DFT results

MgBaAsF (space group P4/nmm) was studied in DFT-r2SCAN, where its lowest optical phonon frequency at Γ (imaginary shown as negative) equals 65.69 cm^-1, its average electronic part of the relative permittivity equals 5.483 and its polarization-averaged long-wavelength refractive index equals 2.342.

Within DFT-PBEsol, AlAgS$_2$ (space group R$\bar{3}$m) is found to have a lowest optical phonon frequency at Γ (imaginary shown as negative) of 67.89 cm^-1, an average electronic part of the relative permittivity of 7.324, a polarization-averaged long-wavelength refractive index of 2.706 and a birefringence (n$_e$ − n$_o$) of 0.255. When AlAgS2 (chalcopyrite, I-42d) is measured, the refractive index is 2.3.

Zn$_3$Sc$_2$Ge (space group R$\bar{3}$m) was studied in MACE-MPA-0 (machine-learned potential), where its lowest optical phonon frequency at Γ (imaginary shown as negative) equals 83.68 cm^-1.

HfPtS2 (space group R-3m) was studied in DFT-PBEsol, where its lowest optical phonon frequency at Γ (imaginary shown as negative) equals 58.37 cm^-1.